Relaxed structures from a DFT study of F on O's site next to Ti on Mg's site in MgO (Fm-3m)

They can include metastable forms, forms that only their symmetry keeps from distorting, and reference structures, such as a clean host or a free molecule. Many lattices were held, and may come from another functional. Learned potentials proposed many of the starting structures, and made any amorphous part.

A supercell with the defect (1 F, 79 Mg, 79 O and 1 Ti atoms, charge +1, net moment 2 μB), relaxed in HSE06:
160
Lattice="4.2038 8.4076 -8.4076 8.4076 8.4076 4.2038 8.4076 -8.4076 4.2038" pbc="T T T"
Mg 4.202 6.3 -6.305
O 6.305 6.321 -6.323
Mg 8.427 10.512 -6.286
Mg 6.305 8.398 -6.19
O 8.403 2.103 -4.204
Mg 10.485 2.112 -4.205
O 12.584 2.081 -4.205
O 2.105 4.204 -4.206
Mg 4.203 4.205 -4.205
O 6.304 4.204 -4.204
Mg 8.406 4.205 -4.204
O 10.508 4.204 -4.207
O 4.208 6.308 -4.208
Mg 6.305 6.293 -4.188
O 8.403 6.309 -4.209
Mg 10.509 6.305 -4.205
O 12.604 6.313 -4.206
O 6.305 8.403 -4.181
Mg 8.415 8.405 -4.189
O 10.503 8.408 -4.21
O 8.406 10.505 -4.204
Mg 10.512 10.509 -4.201
O 10.51 12.612 -4.206
Mg 12.601 12.596 -4.205
O 8.408 -0.001 -2.102
Mg 10.494 -0.002 -2.095
O 12.637 0.002 -2.129
O 2.102 2.081 -2.129
Mg 4.224 2.105 -2.122
O 6.306 2.098 -2.101
Mg 8.408 2.103 -2.102
O 10.509 2.098 -2.103
Mg 12.591 2.105 -2.082
O 14.713 2.081 -2.075
O 4.201 4.197 -2.099
Mg 6.308 4.204 -2.099
O 8.407 4.203 -2.102
Mg 10.507 4.204 -2.105
O 12.614 4.197 -2.105
Mg 14.713 4.22 -2.1
O 6.306 6.303 -2.098
Mg 8.407 6.303 -2.102
O 10.509 6.302 -2.106
Mg 12.612 6.307 -2.106
O 14.711 6.313 -2.095
Mg 16.811 6.307 -2.102
O 8.408 8.406 -2.102
Mg 10.511 8.405 -2.111
O 12.61 8.408 -2.105
Mg 14.713 8.407 -2.103
O 16.812 8.408 -2.101
Mg 8.408 10.51 -2.102
O 10.51 10.511 -2.106
Mg 12.613 10.507 -2.106
O 14.712 10.507 -2.1
Mg 10.509 12.613 -2.104
O 12.614 12.613 -2.106
Mg 14.713 12.596 -2.092
Mg 6.322 -2.115 0.001
O 8.412 -2.106 -0.001
Mg 10.511 -2.103 -0.001
F 2.101 -0.117 0
Mg 4.319 -0.01 0
O 6.328 -0.004 0.001
Mg 8.416 -0.003 0.001
O 10.515 0 -0.007
Mg 12.602 -0.002 0.017
Ti 2.102 2.122 0
O 4.231 2.081 0
Mg 6.33 2.112 0.001
O 8.412 2.103 0
Mg 10.507 2.101 0.002
O 12.611 2.098 0.001
Mg 14.712 2.112 0.024
Mg 4.206 4.22 0.001
O 6.308 4.204 0.002
Mg 8.409 4.205 -0.001
O 10.511 4.204 0
Mg 12.612 4.205 0.001
O 14.711 4.204 0.002
Mg 16.812 4.204 0.002
Mg 6.306 6.305 0.001
O 8.412 6.309 0.005
Mg 10.51 6.293 -0.016
O 12.607 6.308 0.003
Mg 14.712 6.305 0.001
O 16.811 6.302 0.001
Mg 18.901 6.293 -0.001
Mg 8.4 8.405 -0.016
O 10.51 8.403 -0.023
Mg 12.62 8.405 -0.017
O 14.707 8.408 0.006
Mg 16.807 8.405 -0.002
O 18.894 8.403 -0.001
Mg 20.903 8.398 -0.001
Mg 10.511 10.52 -0.024
O 12.611 10.505 -0.001
Mg 14.716 10.509 -0.002
Mg 10.51 8.398 1.986
Mg 6.304 -4.203 2.103
O 8.411 -4.21 2.104
Mg 10.51 -4.188 2.099
Mg 4.205 -2.107 2.103
O 6.302 -2.1 2.097
Mg 8.412 -2.1 2.102
O 10.512 -2.095 2.094
Mg 12.611 -2.1 2.106
O 4.177 0.002 2.075
Mg 6.323 -0.002 2.111
O 8.411 0 2.101
Mg 10.51 0 2.103
O 12.612 0 2.105
Mg 14.712 -0.003 2.11
O 6.307 2.098 2.102
Mg 8.411 2.099 2.103
O 10.51 2.099 2.1
Mg 12.61 2.099 2.105
O 14.713 2.103 2.106
O 4.2 4.197 2.099
Mg 6.307 4.205 2.101
O 8.411 4.205 2.105
Mg 10.51 4.189 2.092
O 12.608 4.205 2.106
Mg 14.714 4.205 2.104
O 16.815 4.203 2.102
O 6.309 6.308 2.106
Mg 8.406 6.3 2.1
O 10.51 6.321 2.118
Mg 12.612 6.3 2.101
O 14.709 6.309 2.106
Mg 16.815 6.303 2.102
O 18.922 6.309 2.097
O 8.434 8.409 2.128
O 12.585 8.409 2.128
Mg 14.728 8.405 2.094
Mg 8.405 -4.188 4.203
O 10.509 -4.129 4.204
Mg 10.509 -2.083 4.204
O 12.619 -2.095 4.206
Mg 8.408 0 4.203
O 10.509 0.002 4.204
Mg 12.611 0 4.204
O 14.72 0 4.209
O 8.406 2.099 4.203
Mg 10.509 2.092 4.204
O 12.613 2.099 4.204
Mg 14.711 2.101 4.201
O 16.817 2.097 4.203
O 10.509 4.183 4.204
Mg 12.621 4.188 4.204
O 14.713 4.204 4.206
Mg 16.818 4.204 4.202
Mg 10.509 6.191 4.203
O 8.424 6.321 4.203
O 12.595 6.321 4.204
Mg 14.696 -0.002 6.296
Mg 12.608 2.099 6.304
O 14.712 2.098 6.305
Mg 16.795 2.105 6.285
O 12.608 4.205 6.302
